Relaxed structures from a DFT study of these cases:
- Fe on Ga's site with added H near the interface of amorphous HfO2 on amorphous InGaZnO4
- Fe on Ga's site near the interface of amorphous HfO2 on amorphous InGaZnO4

They can include metastable forms and reference structures, such as a clean host or a free molecule. Learned potentials proposed many of the starting structures, and made any amorphous part.

A periodic cell (FeGa19HHf40In20O160Zn20, charge +2, net moment 4 μB), relaxed in r2SCAN:
261
Lattice="11 0 0 0 11 0 0 0 26.3517" pbc="T T T"
O 7.835 1.055 0.079
O 6.001 8.419 0.128
In 1.677 9.35 0.239
O 4.341 5.712 0.416
O 5.146 0.106 0.48
Ga 0.843 4.343 0.727
O 3.389 8.292 0.655
In 9.497 2.165 0.88
O 10.359 5.611 0.864
Zn 5.187 2.036 0.994
O 0.175 7.968 1.149
Zn 6.915 7.495 1.597
O 7.596 9.789 1.559
O 7.139 5.441 1.664
In 4.819 9.577 1.828
In 1.86 1.067 1.906
In 9.657 9.522 1.881
O 0.707 10.308 1.885
O 0.713 2.845 1.987
O 1.8 5.36 2.041
Zn 7.219 0.595 2.119
In 3.583 6.62 2.133
O 3.626 2.202 2.238
Ga 8.966 5.523 2.188
O 8.714 7.442 2.339
O 6.554 2.426 2.372
Ga 0.626 6.798 2.523
O 9.204 3.695 2.595
O 9.184 0.932 2.708
Zn 6.136 4.223 2.838
O 5.278 7.74 2.798
O 3.188 10.489 2.826
Zn 2.961 3.832 2.965
O 1.987 7.834 3.172
O 4.526 4.954 3.536
O 5.816 10.848 3.48
Ga 1.644 9.64 3.581
Zn 4.221 0.978 3.722
O 10.421 5.939 3.657
Zn 8.148 2.482 3.788
In 0.073 3.858 3.77
O 10.218 9.267 3.958
O 1.189 0.602 4.123
In 9.007 7.569 4.542
In 10.147 0.348 4.598
O 7.58 5.894 4.571
O 1.96 3.952 4.651
In 5.676 6.973 4.706
Ga 6.74 10.261 4.935
O 6.836 3.145 5.083
O 7.123 8.512 5.055
O 10.128 2.648 5.161
O 3.598 6.718 5.151
O 8.139 0.489 5.305
O 3.742 1.739 5.453
O 2.087 9.453 5.451
In 3.57 4.692 5.711
Ga 7.229 4.71 5.937
Zn 5.485 2.065 6.042
In 2.003 0.587 6.098
Ga 2.936 8.011 6.205
O 5.56 5.408 6.422
O 9.825 7.516 6.506
O 10.911 10.732 6.536
O 5.932 10.981 6.483
Zn 0.284 8.811 6.779
Ga 10.626 3.072 6.879
O 4.645 8.41 6.925
Ga 7.795 0.923 7.083
O 0.071 4.767 7.449
O 8.334 4.859 7.417
O 0.997 1.933 7.528
O 1.707 7.499 7.461
Ga 9.741 6.081 7.601
Ga 4.769 10.091 7.6
O 6.552 2.219 7.685
O 9.238 2.138 7.757
O 3.156 4.374 7.826
Zn 5.46 6.84 7.766
O 3.062 10.748 7.824
Zn 1.687 5.712 8.191
O 8.426 10.647 8.258
In 10.433 0.454 8.49
Zn 2.218 2.795 8.688
O 7.126 7.23 8.691
In 7.893 3.396 8.94
O 0.507 9.573 8.903
Zn 5.66 1.399 9.274
In 7.604 9.101 9.264
Ga 2.295 9.928 9.323
O 5.609 10.423 9.258
O 4.082 2.47 9.436
O 4.516 6.266 9.386
O 10.205 6.684 9.373
Ga 4.374 4.377 9.513
O 3.664 8.809 9.904
O 6.244 4.392 10.022
O 2.089 5.699 10.134
Ga 10.846 8.329 10.118
O 7.203 1.854 10.328
O 10.107 0.979 10.49
O 1.518 2.835 10.548
O 9.041 3.917 10.602
In 6.38 6.519 10.576
Ga 3.148 7.146 10.595
O 2.228 0.127 10.668
O 9.219 9.05 10.68
Ga 9.642 5.642 10.818
Fe 4.931 9.812 10.97
O 1.389 8.113 11.133
O 6.431 8.742 11.061
In 3.254 1.819 11.335
In 8.333 0.507 11.411
Ga 1.724 4.426 11.447
O 3.722 4.074 11.521
Zn 0.574 0.356 11.573
O 5.141 0.655 11.563
O 8.208 6.422 11.635
Zn 6.869 3.252 11.737
O 0.003 5.061 11.919
O 4.579 6.801 11.938
In 9.93 3.106 12.404
H 5.033 0.579 12.525
O 4.348 9.463 12.569
In 8.773 8.515 12.75
O 10.939 9.83 12.675
Ga 4.468 5.17 12.789
O 8.107 2.102 12.901
Ga 1.02 8.321 13.007
O 0.182 1.61 13.121
O 6.171 4.457 13.077
O 7.962 10.48 13.136
O 3.089 1.06 13.327
Zn 5.56 8.119 13.347
O 1.664 3.961 13.364
O 10.45 7.325 13.358
O 2.022 6.716 13.456
Zn 7.787 5.742 13.601
O 7.282 7.601 13.809
O 9.474 4.532 13.936
Hf 0.313 5.589 14.088
Zn 3.353 10.271 14.209
Zn 10.682 10.906 14.17
Hf 1.819 2.233 14.37
O 4.213 5.478 14.592
Hf 7.714 0.963 14.739
O 1.9 8.935 14.657
O 5.941 2.265 15.094
O 4.674 8.234 15.1
Hf 2.985 7.105 15.239
Hf 5.591 4.212 15.379
O 9.33 0.04 15.481
O 7.276 5.201 15.517
O 1.022 0.372 15.582
O 8.781 2.447 15.76
O 3.28 2.772 15.753
O 0.54 2.893 15.767
O 1.699 5.543 15.828
O 10.251 6.037 15.816
O 6.417 10.862 15.823
O 3.845 10.631 16.047
Hf 9.075 4.414 16.144
Hf 4.751 1.31 16.52
Hf 10.385 1.404 16.731
Hf 5.681 9.132 16.682
Hf 1.161 9.68 16.782
O 7.365 8.11 16.949
O 2.256 7.839 17.047
O 10.678 8.235 17.136
Hf 1.901 3.455 17.344
O 5.402 4.344 17.321
Hf 0.542 6.387 17.404
O 10.807 4.263 17.562
O 4.906 7.437 17.768
O 10.524 10.637 17.832
O 8.215 4.747 17.911
O 5.927 1.526 18.084
Hf 6.638 6.199 18.136
Hf 8.933 8.786 18.136
O 3.496 2.341 18.238
O 1.051 1.902 18.264
O 2.293 10.258 18.25
O 9.333 1.993 18.35
O 2.057 5.189 18.512
O 5.119 9.922 18.538
O 7.951 10.455 18.619
Hf 3.5 8.52 18.997
Hf 5.222 3.276 19.172
O 8.033 7.241 19.202
Hf 9.77 3.836 19.284
O 10.534 6.112 19.258
Hf 2.545 0.864 19.608
Hf 9.589 0.439 19.666
O 5.74 5.394 19.683
O 1.614 7.81 19.655
Hf 6.279 0.251 19.785
O 9.928 8.933 19.961
O 6.823 2.591 20.206
O 4.534 1.294 20.345
Hf 1.333 5.795 20.348
O 0.487 0.215 20.533
O 8.567 4.831 20.497
O 0.413 4.021 20.626
O 4.219 7.645 20.639
O 2.952 9.98 20.57
O 9.649 2.25 20.785
O 4.133 3.857 20.777
Hf 9.207 6.729 20.88
O 8.053 0.214 20.98
Hf 0.736 9.163 21.02
O 2.235 2.019 21.294
O 5.947 9.927 21.46
Hf 4.626 5.755 21.583
O 0.112 7.022 21.713
Hf 7.544 3.59 21.783
Hf 0.356 2.256 21.859
O 7.889 7.842 21.883
O 2.501 5.953 21.955
Hf 4.127 9.253 22.24
Hf 4.093 2.356 22.299
O 6.46 5.234 22.268
Hf 7.851 9.794 22.425
O 10.049 9.585 22.547
O 2.027 8.709 22.567
O 3.986 0.253 22.825
O 8.893 5.582 22.838
O 6.125 2.456 22.887
O 5.033 7.41 23.077
O 4.098 4.309 23.191
O 8.687 2.878 23.304
O 0.577 0.829 23.433
Hf 1.492 6.978 23.43
O 0.381 3.42 23.498
Hf 7.218 6.724 23.557
O 8.476 0.102 24.041
O 7.202 8.759 24.136
O 3.219 2.143 24.278
Hf 9.654 4.427 24.362
Hf 10.37 10.43 24.37
O 3.914 9.29 24.491
O 6.082 0.309 24.57
Hf 7.263 2.004 24.594
O 0.057 6.04 24.569
O 2.912 6.362 24.687
Hf 4.086 0.262 24.858
O 5.853 5.858 24.872
O 0.58 8.644 24.886
Hf 1.165 2.081 24.988
Hf 3.953 4.356 25.156
O 8.473 6.354 25.241
Hf 4.543 7.445 25.285
O 8.2 3.612 25.641
O 5.52 3.074 25.725
Hf 7.24 10.033 25.805
O 10.764 0.81 25.913
O 10.716 3.347 25.919
Hf 10.135 7.282 25.86
O 9.269 9.25 25.923
O 2.223 3.703 26.012
O 2.349 0.412 26.122
Zn 6.796 4.83 26.223

A periodic cell (FeGa19HHf40In20O160Zn20, charge +2), relaxed in r2SCAN:
261
Lattice="11 0 0 0 11 0 0 0 26.3517" pbc="T T T"
O 7.877 1.056 0.061
O 6.052 8.418 0.098
In 1.718 9.331 0.231
O 4.384 5.717 0.434
O 5.18 0.102 0.469
Ga 0.879 4.348 0.711
O 3.434 8.283 0.66
In 9.545 2.169 0.88
O 10.392 5.616 0.884
Zn 5.222 2.035 0.979
O 0.205 7.978 1.118
O 7.634 9.786 1.532
O 7.191 5.457 1.644
Zn 6.977 7.524 1.583
In 4.835 9.58 1.819
In 1.885 1.057 1.899
In 9.695 9.557 1.854
O 0.736 10.312 1.852
O 0.742 2.849 1.978
O 1.843 5.369 1.998
Zn 7.256 0.609 2.06
O 3.654 2.175 2.198
Ga 8.999 5.526 2.218
In 3.624 6.621 2.179
O 8.776 7.463 2.318
O 6.582 2.438 2.379
Ga 0.646 6.78 2.472
O 9.217 3.685 2.627
O 9.227 0.902 2.658
Zn 6.144 4.253 2.762
O 5.348 7.753 2.777
O 3.198 10.462 2.837
Zn 2.95 3.798 2.899
O 1.984 7.836 3.133
O 5.848 10.864 3.407
O 4.521 4.905 3.476
O 10.458 5.942 3.647
Ga 1.611 9.628 3.567
Zn 4.24 0.961 3.7
Zn 8.113 2.489 3.808
In 0.095 3.855 3.778
O 10.311 9.301 3.93
O 1.21 0.629 4.092
O 7.65 5.965 4.533
In 9.097 7.606 4.512
In 10.171 0.395 4.569
O 1.989 3.986 4.597
In 5.768 7.134 4.726
Ga 6.816 10.353 4.855
O 3.654 6.799 4.985
O 7.25 8.619 5.017
O 6.836 3.199 5.133
O 8.162 0.629 5.247
O 10.19 2.651 5.193
O 3.736 1.737 5.397
O 2.037 9.435 5.443
In 3.64 4.78 5.566
Ga 7.26 4.797 5.896
In 2.003 0.645 6.066
Zn 5.429 2.151 6.055
Ga 2.97 8.008 6.129
O 5.624 5.572 6.342
O 5.961 0.068 6.362
O 9.894 7.534 6.478
O 10.938 10.757 6.485
O 4.711 8.467 6.749
Zn 0.366 8.816 6.716
Ga 10.618 3.078 6.926
Ga 7.721 0.998 7.056
O 8.309 4.928 7.428
O 1.8 7.465 7.437
O 0.06 4.779 7.454
Ga 4.829 10.14 7.474
O 0.975 1.938 7.605
O 3.255 4.485 7.612
Ga 9.753 6.111 7.579
O 6.426 2.223 7.741
Zn 5.517 6.955 7.717
O 3.105 10.76 7.712
O 9.166 2.198 7.762
Zn 1.732 5.634 8.076
O 8.408 10.661 8.135
In 10.383 0.417 8.399
O 7.133 7.303 8.729
O 0.548 9.558 8.846
In 7.766 3.46 8.911
Zn 1.994 2.32 9.146
O 5.636 10.373 9.108
In 7.51 9.222 9.246
Ga 2.323 10.023 9.226
Ga 4.18 4.532 9.271
O 4.485 6.466 9.286
O 10.22 6.684 9.341
Zn 5.473 1.401 9.381
O 3.912 2.659 9.589
O 6.068 4.478 9.973
O 3.606 8.928 10.007
O 2.396 5.404 10.133
Ga 10.855 8.343 10.055
O 2.123 0.457 10.312
O 7.093 1.97 10.33
O 10.115 0.946 10.38
In 6.318 6.548 10.542
Ga 3.135 7.13 10.555
O 9.211 9.057 10.614
O 8.91 3.955 10.667
Ga 9.602 5.665 10.77
O 1.332 2.786 10.93
Fe 4.833 9.845 10.991
O 1.379 7.924 11.06
O 6.345 8.934 11.098
O 4.976 0.552 11.229
In 8.358 0.708 11.311
Zn 0.624 0.541 11.55
In 3.326 1.846 11.564
Ga 1.702 4.431 11.643
O 8.172 6.479 11.589
Zn 6.87 3.401 11.705
O 10.979 5.207 11.894
O 4.577 6.753 11.908
O 3.489 3.91 12.159
In 9.943 3.232 12.48
O 0.099 9.848 12.512
H 6.872 10.039 12.5
In 8.757 8.388 12.586
O 4.27 9.453 12.647
O 8.004 2.111 12.9
Ga 4.487 5.197 12.89
Ga 1.07 8.295 12.949
O 7.678 10.449 12.875
O 10.842 1.513 13.144
O 6.228 4.543 13.126
O 2.672 0.988 13.328
O 2.027 6.652 13.42
O 10.434 7.437 13.412
Zn 5.471 8.145 13.388
O 1.154 3.883 13.571
Zn 7.767 5.817 13.749
O 7.246 7.68 13.77
O 9.386 4.6 13.992
Zn 10.456 10.725 14.029
Zn 3.335 10.293 14.142
Hf 0.243 5.683 14.165
Hf 1.465 2.11 14.487
O 1.878 8.876 14.642
Hf 7.359 1.078 14.659
O 4.282 5.536 14.708
O 5.619 2.293 15.062
Hf 2.992 7.138 15.245
O 4.697 8.262 15.201
O 8.966 10.959 15.209
Hf 5.673 4.267 15.436
O 0.691 0.323 15.502
O 7.345 5.245 15.674
O 6.081 10.855 15.701
O 8.359 2.395 15.771
O 2.879 2.634 15.848
O 1.655 5.656 15.819
O 0.052 2.784 15.885
O 10.204 6.023 15.918
O 3.354 10.727 16.039
Hf 9.19 4.288 16.221
Hf 9.969 1.169 16.55
Hf 4.514 1.268 16.542
Hf 5.828 9.041 16.731
Hf 1.315 9.743 16.73
O 7.515 8.082 16.895
O 2.402 7.883 17.086
O 10.811 8.268 17.117
O 5.375 4.287 17.343
Hf 1.778 3.369 17.502
Hf 0.607 6.425 17.46
O 10.892 4.337 17.638
O 5.075 7.403 17.83
O 10.492 10.62 17.758
O 5.86 1.479 18.019
O 8.302 4.636 17.963
Hf 9.039 8.762 18.127
Hf 6.749 6.123 18.158
O 9.345 1.99 18.276
O 3.477 2.28 18.258
O 2.252 10.285 18.339
O 2.119 5.159 18.547
O 5.116 9.922 18.479
O 7.981 10.43 18.516
O 1.032 2 18.664
Hf 3.558 8.505 19.005
Hf 5.226 3.215 19.165
O 8.12 7.205 19.19
Hf 9.845 3.777 19.311
O 10.587 6.137 19.304
Hf 9.691 0.415 19.63
O 1.665 7.779 19.647
Hf 6.327 0.254 19.735
Hf 2.57 0.851 19.695
O 5.845 5.302 19.692
O 9.994 9.005 19.937
O 6.855 2.502 20.155
O 4.572 1.278 20.358
Hf 1.391 5.782 20.381
O 8.638 4.774 20.53
O 0.54 0.177 20.599
O 4.277 7.592 20.624
O 3.019 9.927 20.59
O 9.711 2.197 20.743
O 0.431 4.047 20.715
O 4.171 3.834 20.787
O 8.123 0.169 20.895
Hf 9.26 6.677 20.917
Hf 0.799 9.133 21.028
O 2.28 2.009 21.38
O 5.994 9.929 21.417
Hf 4.679 5.726 21.592
Hf 7.534 3.542 21.737
O 0.167 7.038 21.728
O 7.917 7.834 21.843
Hf 0.39 2.24 21.873
O 2.557 5.947 21.982
Hf 4.192 9.235 22.246
Hf 4.133 2.341 22.326
O 6.522 5.21 22.276
Hf 7.909 9.784 22.38
O 10.082 9.562 22.549
O 2.09 8.697 22.581
O 4.038 0.229 22.829
O 8.969 5.653 22.849
O 6.166 2.422 22.871
O 5.092 7.394 23.07
O 8.721 2.9 23.243
O 4.157 4.295 23.207
O 0.616 0.82 23.442
O 0.417 3.405 23.511
Hf 7.255 6.734 23.549
Hf 1.538 6.979 23.455
O 8.518 0.124 24
O 7.259 8.769 24.1
O 3.266 2.121 24.291
Hf 9.704 4.42 24.332
Hf 10.401 10.425 24.362
O 3.964 9.269 24.494
O 6.121 0.309 24.566
Hf 7.318 1.991 24.572
O 0.099 6.027 24.587
O 2.955 6.349 24.698
Hf 4.124 0.242 24.863
O 5.891 5.853 24.87
O 0.617 8.633 24.872
Hf 1.208 2.069 24.997
Hf 4.008 4.355 25.177
O 8.489 6.349 25.253
Hf 4.583 7.43 25.306
O 8.255 3.599 25.602
O 5.577 3.074 25.722
Hf 7.275 10.026 25.782
O 10.793 0.813 25.909
O 10.753 3.354 25.914
Hf 10.158 7.278 25.855
O 9.302 9.255 25.894
O 2.269 3.691 26.012
O 2.38 0.391 26.11
Zn 6.888 4.85 26.194

A periodic cell (FeGa19HHf40In20O160Zn20, charge +1, net moment 5 μB), relaxed in r2SCAN:
261
Lattice="11 0 0 0 11 0 0 0 26.3517" pbc="T T T"
O 7.875 1.051 0.056
O 6.055 8.402 0.097
In 1.726 9.318 0.224
O 4.383 5.712 0.435
O 5.182 0.095 0.462
Ga 0.879 4.346 0.706
O 3.441 8.274 0.666
In 9.541 2.167 0.881
O 10.385 5.604 0.883
Zn 5.238 2.032 0.989
O 0.211 7.971 1.113
O 7.627 9.783 1.528
Zn 6.983 7.512 1.586
O 7.188 5.438 1.678
In 4.845 9.576 1.817
In 9.698 9.572 1.847
O 0.749 10.303 1.841
In 1.889 1.053 1.892
O 0.751 2.85 1.972
O 1.847 5.371 1.984
Zn 7.27 0.607 2.06
O 3.66 2.17 2.187
Ga 9.001 5.52 2.227
In 3.641 6.614 2.198
O 8.788 7.464 2.302
O 6.608 2.43 2.377
Ga 0.655 6.777 2.465
O 9.257 0.863 2.63
O 9.222 3.671 2.639
O 5.366 7.757 2.78
O 3.207 10.46 2.828
Zn 2.952 3.788 2.893
Zn 6.183 4.233 2.869
O 1.988 7.833 3.129
O 5.85 10.868 3.395
O 4.512 4.899 3.47
O 10.462 5.942 3.637
Ga 1.618 9.627 3.558
Zn 4.244 0.959 3.698
Zn 8.126 2.481 3.843
In 0.107 3.857 3.774
O 10.33 9.308 3.918
O 1.221 0.645 4.074
O 7.667 6.003 4.54
In 9.121 7.62 4.504
In 10.186 0.4 4.565
O 1.996 4.012 4.586
In 5.799 7.201 4.75
Ga 6.834 10.398 4.844
O 3.687 6.847 4.955
O 7.292 8.672 5.004
O 6.784 3.293 5.067
O 8.164 0.705 5.218
O 10.205 2.654 5.187
O 3.748 1.753 5.38
O 2.057 9.457 5.423
In 3.656 4.829 5.538
Ga 7.266 4.842 5.913
In 2.017 0.657 6.052
Zn 5.426 2.197 6.067
Ga 2.999 8.042 6.116
O 5.974 0.116 6.336
O 5.646 5.647 6.347
O 9.912 7.541 6.465
O 10.954 10.765 6.47
O 4.742 8.509 6.741
Zn 0.381 8.824 6.724
Ga 10.649 3.078 6.922
Ga 7.724 1.018 7.063
O 0.08 4.788 7.422
O 8.319 4.958 7.436
O 1.818 7.47 7.392
Ga 4.853 10.191 7.472
O 1.002 1.94 7.596
O 3.279 4.513 7.56
Ga 9.782 6.121 7.573
O 9.194 2.199 7.743
O 6.459 2.28 7.717
Zn 5.528 7.008 7.749
O 3.112 10.772 7.687
Zn 1.747 5.644 8.06
O 8.436 10.635 8.062
In 10.391 0.419 8.393
O 7.101 7.371 8.813
O 0.549 9.557 8.825
In 7.831 3.463 8.932
Zn 2.035 2.257 9.148
O 5.685 10.469 9.072
Ga 4.202 4.526 9.224
Ga 2.328 10.002 9.196
O 4.532 6.411 9.29
O 10.241 6.715 9.322
In 7.529 9.287 9.286
Zn 5.517 1.451 9.453
O 3.928 2.692 9.544
O 3.587 8.885 9.918
O 6.109 4.425 10.009
O 2.365 5.441 10.071
Ga 10.869 8.369 10.078
O 2.22 0.439 10.315
O 7.231 1.922 10.277
O 10.179 0.925 10.375
Ga 3.142 7.151 10.504
O 9.06 3.975 10.585
In 6.348 6.488 10.584
O 9.234 9.058 10.641
Ga 9.639 5.706 10.76
O 1.367 2.788 10.924
O 1.372 7.919 11.081
Fe 4.703 10.023 11.075
O 6.447 9.05 11.194
In 8.444 0.676 11.379
O 5.048 0.825 11.393
Zn 0.699 0.576 11.565
In 3.348 1.946 11.604
Ga 1.68 4.469 11.59
O 8.203 6.473 11.614
Zn 6.722 3.257 11.713
O 0.004 5.267 11.911
O 4.591 6.812 11.882
H 6.865 9.622 11.918
O 3.455 4.016 12.132
In 9.888 3.259 12.463
O 0.205 9.898 12.539
In 8.743 8.426 12.66
O 4.159 9.474 12.768
O 7.955 2.155 12.889
Ga 4.46 5.28 12.897
O 7.82 10.433 12.896
Ga 1.092 8.313 12.966
O 10.771 1.532 13.142
O 6.173 4.53 13.101
O 2.585 1.014 13.309
O 10.441 7.478 13.446
Zn 5.448 8.242 13.448
O 2.041 6.678 13.45
O 1.129 3.891 13.575
Zn 7.735 5.792 13.709
O 7.189 7.642 13.761
O 9.379 4.618 13.981
Zn 10.392 10.725 14.003
Hf 0.244 5.698 14.162
Zn 3.249 10.347 14.191
Hf 1.404 2.125 14.485
Hf 7.362 0.967 14.589
O 4.276 5.539 14.725
O 1.845 8.864 14.725
O 5.609 2.252 15.029
Hf 2.99 7.144 15.285
O 4.701 8.242 15.285
O 8.948 10.884 15.265
Hf 5.664 4.228 15.396
O 0.651 0.317 15.511
O 7.337 5.198 15.649
O 8.351 2.339 15.72
O 6.066 10.83 15.714
O 2.842 2.627 15.844
O 1.65 5.649 15.831
O 0.001 2.779 15.893
O 10.194 5.993 15.924
O 3.32 10.752 16.077
Hf 9.177 4.247 16.191
Hf 9.933 1.144 16.547
Hf 4.515 1.27 16.528
Hf 1.283 9.732 16.737
Hf 5.837 9.033 16.771
O 7.511 8.037 16.906
O 2.387 7.863 17.132
O 10.792 8.246 17.127
O 5.369 4.248 17.318
Hf 1.767 3.352 17.506
Hf 0.588 6.401 17.458
O 10.886 4.319 17.647
O 10.464 10.598 17.779
O 8.296 4.61 17.947
O 5.075 7.392 17.873
O 5.846 1.459 18.026
Hf 6.743 6.1 18.143
Hf 9.028 8.738 18.136
O 9.319 1.971 18.281
O 3.465 2.272 18.261
O 2.226 10.257 18.36
O 5.096 9.908 18.512
O 7.948 10.395 18.523
O 2.11 5.142 18.558
O 1.02 1.977 18.667
Hf 3.538 8.491 19.014
Hf 5.216 3.204 19.155
O 8.106 7.177 19.195
Hf 9.823 3.763 19.301
O 10.576 6.123 19.311
Hf 9.674 0.403 19.631
Hf 6.308 0.24 19.741
Hf 2.556 0.835 19.69
O 5.833 5.278 19.68
O 1.655 7.764 19.68
O 9.976 8.967 19.953
O 6.841 2.49 20.157
O 4.557 1.265 20.364
Hf 1.377 5.764 20.384
O 8.624 4.763 20.529
O 0.516 0.163 20.605
O 4.263 7.58 20.643
O 3.001 9.916 20.607
O 9.691 2.186 20.746
O 0.414 4.03 20.716
O 4.16 3.822 20.785
O 8.109 0.153 20.898
Hf 9.25 6.667 20.917
Hf 0.786 9.119 21.038
O 2.267 1.993 21.38
O 5.983 9.916 21.433
Hf 4.668 5.711 21.587
Hf 7.525 3.53 21.734
O 0.154 7.019 21.743
O 7.905 7.821 21.848
Hf 0.375 2.229 21.868
O 2.545 5.927 21.987
Hf 4.121 2.328 22.32
O 6.512 5.2 22.271
Hf 4.181 9.22 22.252
Hf 7.9 9.771 22.384
O 2.078 8.681 22.593
O 10.074 9.548 22.556
O 4.027 0.217 22.832
O 6.154 2.413 22.87
O 8.955 5.639 22.853
O 5.087 7.381 23.082
O 8.707 2.892 23.25
O 4.151 4.285 23.207
O 0.608 0.809 23.442
O 0.403 3.393 23.509
Hf 1.529 6.96 23.456
Hf 7.245 6.721 23.554
O 8.513 0.113 24.001
O 7.257 8.757 24.106
O 3.26 2.113 24.288
Hf 9.691 4.414 24.339
Hf 10.396 10.415 24.364
O 3.956 9.26 24.503
O 6.118 0.3 24.56
Hf 7.306 1.987 24.575
O 0.09 6.017 24.595
O 2.95 6.336 24.701
Hf 4.12 0.236 24.863
O 5.888 5.832 24.876
O 0.609 8.623 24.875
Hf 1.2 2.062 24.993
Hf 4.006 4.347 25.175
O 8.482 6.342 25.258
Hf 4.58 7.416 25.313
O 8.243 3.596 25.611
O 5.573 3.061 25.72
Hf 7.268 10.02 25.782
O 10.788 0.807 25.909
O 10.747 3.347 25.914
Hf 10.15 7.271 25.862
O 9.299 9.251 25.899
O 2.264 3.686 26.003
O 2.376 0.384 26.104
Zn 6.869 4.838 26.228
